Simulation summary

PET-OMat-S (machine-learned potential) gives AlCV2 MAX phase(11-20) surface (4.3 Å thick) a surface energy of 2.71 J/m².
PET-OMat-S (machine-learned potential) gives the (100) surface of InBAlAs3 (Imm2) (9.6 Å film) a surface energy of 0.47 J/m².
PBE+D3(BJ) gives alpha-cristobalite GeO2(001) surface (No. 92) (5.4 Å thick) (remark: doubtful: it includes the strain energy of another functional's geometry) a surface energy of 1.53 J/m².
PBE+D3 gives rhombohedral AlAsGaN(11-20) surface (No. 160) (7.1 Å thick) (remark: doubtful: it includes the strain energy of another functional's geometry) a surface energy of 0.45 J/m².
r²SCAN predicts that tetragonal Ag3Mg(100) surface (No. 139) (8.1 Å thick) (remark: doubtful: it includes the strain energy of another functional's geometry) has a surface energy of 1.01 J/m².
GGA-PBE gives the (100) surface of TaGa3 (I4/mmm) (3.8 Å film) a surface energy of 1.49 J/m².
LDA predicts that tetragonal CNTi2(110) surface (No. 123) (4.3 Å thick) (remark: doubtful: it includes the strain energy of another functional's geometry) has a surface energy of 2.12 J/m².
LDA predicts that the (100) surface of LiBeAs (P4/nmm) (7.5 Å film) (remark: doubtful: it includes the strain energy of another functional's geometry) has a surface energy of 0.76 J/m².
PET-OMAD-S (machine-learned potential) predicts that rhombohedral Ge4NiRu(11-20) surface (No. 166) (4.1 Å thick) has a surface energy of 1.07 J/m².
MACE-MPA-0 (machine-learned potential) predicts that the (10-11) surface of PtTe (R-3m) (10.1 Å film) has a surface energy of 0.68 J/m².
GGA-PBEsol predicts that the (11-20) surface of YSc (P-6m2) (5.2 Å film) has a surface energy of 1.18 J/m².
r²SCAN gives zinc-blende AlN(110) surface (9.3 Å thick) a surface energy of 2.54 J/m².
AM05 gives hexagonal Ga2InP3(10-10) surface (No. 186) (6.8 Å thick) (remark: doubtful: it includes the strain energy of another functional's geometry) a surface energy of 0.60 J/m².
SevenNet-l3i5 (machine-learned potential) gives orthorhombic NiPdSi2(100) surface (No. 31) (8.5 Å thick) a surface energy of 1.43 J/m².
MACE-MPA-0 (machine-learned potential) gives rhombohedral CoFe(11-20) surface (No. 166) (6.4 Å thick) a surface energy of 2.35 J/m².
MACE-MPA-0 (machine-learned potential) gives tetragonal Al3Rh(110) surface (No. 123) (8.0 Å thick) a surface energy of 1.27 J/m².
EAM (force field) gives monoclinic Co3Cu2Ni(100) surface (No. 12) (6.2 Å thick) a surface energy of 1.75 J/m².
PET-OMat-S (machine-learned potential) predicts that the (010) surface of Ti3MoN2 (Imm2) (4.2 Å film) has a surface energy of 1.77 J/m².
GGA-PBE predicts that orthorhombic CoFe2Ni(110) surface (No. 47) (8.2 Å thick) has a surface energy of 2.12 J/m².
MACE-MPA-0 (machine-learned potential) gives the (0001) surface of ilmenite-type LiTaO3 (R-3) (4.8 Å film) a surface energy of 0.29 J/m².
MACE-MPA-0 (machine-learned potential) predicts that the (100) surface of CoCrSi2 (P21) (9.1 Å film) has a surface energy of 2.39 J/m².
GGA-PBEsol gives the (010) surface of HfTiO4 (Pc) (14.2 Å film) a surface energy of 1.06 J/m².
GGA-PBE predicts that hexagonal C2SiTa(11-20) surface (No. 186) (4.8 Å thick) has a surface energy of 1.80 J/m².
WC gives monoclinic ordered Hf0.5Zr0.5O2(100) surface (No. 4) (10.2 Å thick) (remark: doubtful: it includes the strain energy of another functional's geometry) a surface energy of 1.72 J/m².
PW91 gives tetragonal IrK4O4(100) surface (No. 87) (11.7 Å thick) (remark: doubtful: it includes the strain energy of another functional's geometry) a surface energy of 0.55 J/m².
GGA-PBE gives hexagonal Br2Cs3H(11-20) surface (No. 187) (4.9 Å thick) a surface energy of 0.10 J/m².
PW91 predicts that wolframite-type InNbO4(001) surface (10.4 Å thick) (remark: doubtful: it includes the strain energy of another functional's geometry) has a surface energy of 1.20 J/m².
PBE+D3 predicts that monoclinic BiSbSeTe2(010) surface (No. 8) (8.5 Å thick) (remark: doubtful: it includes the strain energy of another functional's geometry) has a surface energy of 0.62 J/m².
GGA-PBE predicts that trigonal CdHgSeTe(11-20) surface (No. 156) (4.5 Å thick) has a surface energy of 0.10 J/m².
PET-OMAD-S (machine-learned potential) gives rhombohedral ordered ZnS0.5Te0.5(11-20) surface (No. 160) (6.1 Å thick) a surface energy of 0.31 J/m².
GGA-PBE gives the (110) surface of Co2Pd (I4/mmm) (7.5 Å film) a surface energy of 1.92 J/m².
GGA-PBE predicts that fcc Ni(001) surface (3.5 Å thick) (remark: doubtful: it includes the strain energy of another functional's geometry) has a surface energy of 2.21 J/m². Measurements on Ni (Fm-3m) find a mean surface energy of 2.28 J/m² (crystal-vapor).